DFT results

Within HSE06-D3(BJ)//r2SCAN+rVV10, the etch step (*N)2(*NH)Zr(NH2) + HF(g) + H2O(g) → (*N)2(*NH)ZrF + H2O(g) + NH3(g) (HF replacing NH2, with H2O as the proton's relay; Zr in place of the reacting Si atom; the site also has a dative bond to *NH) on (0001) surface of β-Si3N4 terminated by NH2 (6.0 nm⁻²) and NH (6.0 nm⁻²) (1.50 nm² supercell) (remark: the saddle covers only a later part of the step; the saddle may be that of another motion) is found to have a theoretical thin-slab band gap including surface states at the transition state of 4.03 eV.
Within DFT (r2SCAN), HfB2 (space group P6/mmm) (AlB2-type phase, under pure shear stress on (10-10) along [-12-10]) is found to have a volumetric strain at a shear strain of 19.9% of 3.6 %, a volumetric strain at a shear strain of 21% of 4.1 %, a volumetric strain at a shear strain of 21.9% of 4.6 %, a volumetric strain at a shear strain of 22.8% of 5.2 % and a volumetric strain at a shear strain of 24.5% of 6.6 %.
A Zn atom (bonded to 4 O at 1.87 to 1.99 Å) in amorphous ternary oxide containing gallium and zinc in a mole ratio of 2 to 1 (quenched structure 8, no defects) was studied in HSE06 on r2SCAN geometries (remark: such values missed their lab check; a learned potential made the glass; the sign means little, as η is near 1), where its ⁶⁷Zn NQCC (C_Q) equals -20.6 MHz.
Within rev-vdW-DF2, oxygen in-diffusion at the stepped Rh(211) surface (5.6 at./nm² of adsorbed O (4 per simulation cell), surface-to-subsurface migration of the weakest-bound atom between its most stable sites, final depth up to 2.15 Å, others as surface spectators) (remark: not checked against measurements) is found to have an overall ΔE‡ (no ZPE correction) of 2.44 eV, a ΔE_ZPE (transition state minus initial state) of 0 eV and a kinetic prefactor (300 °C) of 4.3e+12 s⁻¹.
outward diffusion of S at the Si-terminated tetragonal MoSi2(112) surface (1.2 S atoms/nm², from its most stable site 2.15 to 4.3 Å deep to that up to 2.15 Å deep) was studied in rev-vdW-DF2 (remark: not checked against measurements; metastable, as a structure with a displaced host atom lies over 1 eV lower; the saddle leads to a state with a displaced host atom; not the effective barrier, as the route passes a lower minimum that would trap the atom), where its E_TS − E_IS without zero-point energy equals 0.97 eV.
The band of the symmetric C-H stretch of CH2 bonded to C and Si (one mode per cell) at the reacting site after the step O-H* + O-Si(nPr)Cl2* → (O)2Si(nPr)Cl* + HCl (earlier: Si(nPr)Cl3 binds at O-H and loses Cl as HCl) on amorphous SiO2 with 4.1 OH/nm² (1.5 nm² supercell) was studied in r2SCAN+rVV10 (remark: not checked against measurements; one small patch, and a learned potential made the glass; the product may have lower forms), where its IR intensity per cell with the field normal to the surface equals 0.4 km/mol.
Within rev-vdW-DF2//r2SCAN+rVV10, the etch step *AlF2 + HF(g) → *AlF2-F + H (on 1 O), where F is shared with Al (HF splitting its H-F bond; once the site has reacted with 2 HF) on pristine amorphous Al2O3 (at a site with one Al that starts bonded to F at 1.67, F at 1.75, O at 1.87, O at 1.89 and O at 1.94 Å, 1.11 nm² cell) (remark: not checked against measurements; a barrierless path may exist; a higher saddle may lie on the way; one patch of a glass that a learned potential made; the molecule first splits at other atoms; the saddle covers only a later part of the step) is found to have an activation energy, E_a, relative to an intermediate of 0.70 eV and a barrier height relative to the separated reactants of -0.57 eV.
A Ga atom (bonded to 4 O; 3.06 Å from the defect) at an O vacancy (charge 0; the missing O was bonded to 2 Ga and 1 Zn; nearest metals Ga at 1.6 Å, Ga at 1.9 Å, Zn at 2.6 Å, Ga at 3.0 Å and Ga at 3.1 Å) in amorphous In-Ga-Zn oxide (In:Ga:Zn = 1:2:1) was studied in DFT (r2SCAN) (remark: not checked against measurements; a learned potential made the glass; with the core hole its sign may differ), where its initial-state Ga 1s core-level binding energy shift relative to the Ga average in the defect-free film equals 0.02 eV and its Ga 1s BE shift (initial state only, same atom, defective minus pristine) equals 0.21 eV.
Vacancy-assisted Au migration in NbSi2 (space group P6222) (Nb-substitutional, in a pair with V_Nb, rich limits at Δμ_i = 0 or zero vacancy formation energy, whichever is reached first, without other compounds) was studied in optB86b-vdW on r2SCAN geometries (remark: the same calculation in r2SCAN missed its lab check; an upper bound; diffusion in real samples may be far faster), where its activation energy of diffusion with equilibrium vacancies, Nb-rich equals 8.26 eV and its activation energy of diffusion with equilibrium vacancies, Si-rich equals 6.66 eV.
the surface reaction (CH3)2NNH2* → CH3N(CH2)NH2* + H* over Ir(111) in the presence of 3.1 adsorbed acac groups per nm² (1.61 nm² cell, acac: acetylacetonate) was studied in harmonic transition-state theory on rev-vdW-DF2 (remark: this method missed its lab check on clean surfaces' barriers; the layer has a lower arrangement that the search missed; the layer rearranges into a higher form than its reference, and a lower one may exist; the search may have missed a lower arrangement of the layer; may be too fast, as any rise to the separated fragments isn't counted), where its log10 k_fwd (s⁻¹) at 200 °C equals 0.5, its log10 k_fwd (s⁻¹) at 300 °C equals 2.2, its log10 k_fwd (s⁻¹) at 400 °C equals 3.4 and its log10 of the reactive uptake coefficient at 300 °C, excluding site blocking by the layer equals -10.6.
An In atom (with a share of the trapped electrons; neighbours O at 2.14, 2.20, 2.23 and 2.23 Å; nearest metal Zn at 2.58 Å; 1.97 Å from the defect) at an O vacancy with one H 3.0 Å away (charge -1; as H on metal; the missing O was bonded to 1 In, 1 Ga and 1 Zn; the metals nearest to the vacant site are Zn at 1.6 Å, In at 2.0 Å, Ga at 2.5 Å, Zn at 3.1 Å and Zn at 3.5 Å) in a-InGaZnO4 model prepared by cooling at 270 K/ps was studied in DFT (r2SCAN) (remark: a learned potential made the glass; it may ionize in a larger cell; metals trap two of the electrons, and in HSE06 such forms are almost never as stable as charge +1; includes a lasting rearrangement of the glass), where its additional s electron count in the atom's sphere compared with its defect-free value equals 0.10.
He migration by the interstitial mechanism in Ni (space group Fm-3m) (path: the lowest for long-range travel) was studied in DFT (PBEsol) (remark: the same calculation in RPBE missed its lab check), where its lowest principal value of the elastic dipole difference, saddle point minus orientation-averaged ground state (positive = expansive) equals -1.0 eV, its second-largest eigenvalue of the migration dipole tensor P_sad − ⟨P_gs⟩, ground state averaged over its orientations, positive sign for dilation equals -0.5 eV and its max. principal value of the migration dipole tensor, transition state minus orientational average of the ground state (> 0 for expansion) equals 0.8 eV.